O at an interstitial site near the interface between (1-100)-oriented 4H-SiC and its SiO2 overlayer (0.1 Å past interface 2 into the amorphous SiO2, for q = +2 bound to 3 Si, for q = -2 bound to 2 Si, EF at the 4H-SiC valence-band edge, reference O2 molecules) was studied in r²SCAN (remark: one site in one model; its rebonding leaves an atom further out short of a bond; its depth differs with its charge; not checked against measurements), where its formation energy (q = -2) equals 3.80 eV.
Within rev-vdW-DF2, SiHCl2 adsorbate on Ni/Si-terminated NiSi(111) with a preadsorbed Me-amd density of 1.9 nm⁻² (1.54 nm² cell, Me-amd: N,N'-dimethylacetamidinate) (remark: this method missed its lab check on clean surfaces; the layer rearranges into a higher form than its reference, and a lower one may exist; the search may have missed a lower arrangement of the layer) is found to have a formation energy E_f with respect to gaseous HCl, SiH4 and H2 of -2.76 eV.
Within r²SCAN, interstitial oxygen in amorphous indium gallium oxide (In:Ga = 1:2) (where the defect of charge 0 is a peroxide species, first O coordinated to Ga at 1.93 Å and In at 2.58 Å, second to In at 2.09 and 2.22 Å, EF at the bottom of the conduction band, with respect to 1/2 O2) (remark: a learned potential made the glass; not checked against measurements, and a related check on crystals missed; one site in one model) is found to have a defect formation energy, q = -2 of -1.24 eV.
Within r²SCAN+rVV10//rev-vdW-DF2, Ir(cyclo[CCHCHCHCH]) adsorbed on Al/Ir-terminated IrAl(110) precovered with 4.9 AlCl per nm² (A = 1.02 nm²) (remark: the same calculation in rev-vdW-DF2 missed its lab check on clean surfaces; the layer rearranges into a higher form than its reference, and a lower one may exist; an adsorbed state may be short-lived) is found to have an E_form (ref. Ir(s), CH4(g), H2(g)) of 5.68 eV and a ΔE_ads relative to the clean surface (positive = weaker adsorption) of -1.14 eV.
CH3NCH adsorbed on Al-terminated D023-ZrAl3(110) was studied in optB88-vdW//rev-vdW-DF2 (remark: the same calculation in rev-vdW-DF2 missed its lab check), where its formation energy E_f with respect to gaseous CH4, NH3 and H2 equals 1.52 eV.
Within r²SCAN, V_N defect in the interface region of HfO2 on GaN(0001) (3.5 Å into the GaN from interface 2, the N face, (000-1), of GaN against HfO2, at a site bonded to 4 Ga, Fermi level at the VBM of GaN, against N2 molecules) (remark: one site in one model; not checked against measurements) is found to have a formation energy (q = +3) of 1.03 eV, a formation energy (q = +2) of 1.29 eV, a formation energy (q = +1) of 1.48 eV, a formation energy (q = 0) of 4.08 eV and a formation energy (q = -1) of 6.53 eV.
Within RPBE//rev-vdW-DF2, the CH/WSi2(112) adsorption system (tetragonal phase, Si-terminated, 14.5 Si/nm² preadsorbed) (A = 1.24 nm²) (remark: the same calculation in rev-vdW-DF2 missed its lab check on clean surfaces; the search may have missed a lower arrangement of the layer) is found to have a ΔE_form (ref. CH4(g) and H2(g)) of 0.82 eV.
Within DD-PBE0, substitutional Cl on the O site in amorphous Ga-Zn-O (Ga:Zn = 1:5) (O site, host d(O–Zn) = 1.82, 2.05, 2.12, 2.18 Å, EF = E_CBM, μ = ½E(Cl2) and ½E(O2)) (remark: a learned potential made the glass; not checked against measurements; one site in one model; includes a lasting rearrangement of the glass) is found to have a defect formation energy, q = +1 of 0.81 eV.
Within HSE06, N_O near the SiO2/GaN polar-face interfaces (1.3 Å into the amorphous SiO2 from interface 1, the Ga face, (0001), of GaN against SiO2, at a site bonded to 1 Ga + 1 Si, Fermi level at the VBM of GaN, against N2 molecules and O2 molecules) (remark: one site in one model; includes a wider rearrangement of the stack; not converged with the cell's size; not checked against measurements) is found to have a formation energy (q = +3) of 1.70 eV.
Within r²SCAN, zinc interstitial near the heterointerface of an amorphous Al2O3 film on amorphous InGaZn4O7 (6.9 Å into the amorphous InGaZn4O7 from interface 2, bonded to 4 O at charge +2, Fermi level at the VBM of amorphous InGaZn4O7, against hcp Zn) (remark: one site in one model; includes a wider rearrangement of the stack; the defect moves or rebonds away from this site; not converged with the cell's size; not checked against measurements) is found to have a formation energy (q = +2) of -3.81 eV.
Within HSE06 (relaxed in HSE06), interstitial O in amorphous In-Ga-Zn oxide (In:Ga:Zn = 2:3:1) (at a site where it rests at charge 0 as a peroxide ion, with O bonded to Ga at 2.09 Å, In at 2.26 Å, In at 2.42 Å, and O bonded to In at 2.18 Å, In at 2.28 Å, Fermi level at the conduction band minimum, against ½O2) (remark: a learned potential made the glass; not checked against measurements, and a related check on crystals missed; one site in one model) is found to have a defect formation energy, q = 0 of 0.92 eV.
Within HSE06, a Ga vacancy near the interface of pseudomorphic Al0.25Ga0.75N on GaN(0001) (1.0 Å into the Al0.25Ga0.75N from interface 2, the N face, (000-1), of GaN against Al0.25Ga0.75N, at a site bonded to 4 N, Fermi level at the VBM of GaN, against α-Ga) (remark: one site in one model; a broken-symmetry spin state; a hybrid's energy for a metal is a doubtful reference; not checked against measurements) is found to have a formation energy (q = +1) of 7.20 eV.
CH3CHCH on Si-terminated CoSi2(111) with 16.1 preadsorbed Si atoms per nm² (A = 1.12 nm²) was studied in r²SCAN+rVV10//rev-vdW-DF2 (remark: the same calculation in rev-vdW-DF2 missed its lab check on clean surfaces), where its ΔE_form (ref. CH4(g) and H2(g)) equals 2.53 eV and its ΔE_ads relative to the clean surface (positive = weaker adsorption) equals 0.23 eV.
oxygen interstitial near the heterointerface of an amorphous Al2O3 film on amorphous In3GaZn2O8 (2.2 Å into the amorphous Al2O3 from interface 1, bonded to 1 Al + 1 In + 1 O at charge +2, bonded to 2 Al + 1 In at charge -2, Fermi level at the VBM of amorphous In3GaZn2O8, against O2 molecules) was studied in HISS (remark: one site in one model; the defect moves or rebonds away from this site; its depth differs with its charge; not checked against measurements), where its formation energy (q = -2) equals 6.31 eV.
a Ga vacancy near the HfO2/GaAs(110) interface (1.1 Å into the GaAs from interface 2, the lower (110) face of GaAs against HfO2, at a site bonded to 3 As + 1 O, Fermi level at the VBM of GaAs, against α-Ga) was studied in HSE06 (remark: one site in one model; the defect moves or rebonds away from this site; a hybrid's energy for a metal is a doubtful reference; not checked against measurements), where its formation energy (q = +1) equals 2.59 eV, its formation energy (q = 0) equals 2.54 eV and its formation energy (q = -1) equals 2.62 eV.
CH2CH2I on the Rh(111) surface at a hexafluoroacetylacetonate precoverage of 1.3 nm⁻² (1.57 nm² cell, hfac: hexafluoroacetylacetonate) was studied in r²SCAN+rVV10//rev-vdW-DF2 (remark: the same calculation in rev-vdW-DF2 missed its lab check on clean surfaces; an adsorbed state may be short-lived; the slab's lower magnetic state isn't used), where its formation energy E_f with respect to gaseous CH4, HI and H2 equals 0.27 eV.
CH2C(CH2)NCHCHN on the Al-terminated (100) surface of NiAl was studied in r²SCAN+rVV10//rev-vdW-DF2 (remark: the same calculation in rev-vdW-DF2 missed its lab check), where its formation energy E_f with respect to gaseous CH4, NH3 and H2 equals 3.81 eV.
CH2OH(ads) on Mo(321) with an initial acetylacetonate coverage of 1.8 per nm² (1.67 nm² cell, acac: acetylacetonate) was studied in r²SCAN+rVV10//rev-vdW-DF2 (remark: the same calculation in rev-vdW-DF2 missed its lab check on clean surfaces; the layer has a lower arrangement that the search missed), where its formation energy E_f with respect to gaseous CH4, H2O and H2 equals 0.31 eV.
Within RPBE//rev-vdW-DF2, HCOO adsorbed on Ru(0001) already carrying 2.9 PF3 adsorbates per square nanometre (A = 1.02 nm²) (remark: the same calculation in rev-vdW-DF2 missed its lab check on clean surfaces) is found to have a formation energy E_f with respect to gaseous H2O, CH4 and H2 of 1.64 eV and a ΔE_ads relative to the clean surface (positive = weaker adsorption) of 0.07 eV.
nitrogen on the oxygen site near the interface of a-SiO2 on a-InGaZnO4 (3.0 Å into the amorphous InGaZnO4 from interface 1, at a site bonded to 1 Ga + 1 In + 2 Zn, Fermi level at the VBM of amorphous InGaZnO4, against N2 molecules and O2 molecules) was studied in r²SCAN (remark: one site in one model; includes a wider rearrangement of the stack; its depth differs with its charge; not checked against measurements), where its formation energy (q = +1) equals 3.35 eV.
CHCCHC adsorbed on Al/Ru-terminated RuAl(110) was studied in optB88-vdW//rev-vdW-DF2 (remark: the same calculation in rev-vdW-DF2 missed its lab check), where its ΔE_form (ref. CH4(g) and H2(g)) equals 4.74 eV.
Within HSE06, H interstitial near the HfSiO4–Si(001) interface (0.2 Å into the amorphous HfSiO4 from interface 1, the upper (001) face of Si against HfSiO4, bonded to 1 Si at charge +1, bonded to 1 Si at charge -1, Fermi level at the VBM of Si, against H2 molecules) (remark: one site in one model; not converged with the cell's size; not checked against measurements) is found to have a formation energy (q = +1) of -0.87 eV.
Within rev-vdW-DF2, adsorbed Ta(HI)(NH)I4 on ε-TaN(10-11) (N termination) (remark: this method missed its lab check; some starts fell apart, so it may be short-lived) is found to have an E_f (vs. Ta(s), HI(g), NH3(g), H2(g)) of -6.95 eV.
interstitial hydrogen close to the interface of a-HfO2 on 1L WS2 (0.4 Å into the monolayer WS2 from interface 1, bonded to 1 O at charge +1, bonded to 1 Hf at charge -1, Fermi level at the VBM of monolayer WS2, against H2 molecules) was studied in HISS (remark: one site in one model; not checked against measurements), where its formation energy (q = +1) equals -2.32 eV and its formation energy (q = 0) equals 1.88 eV.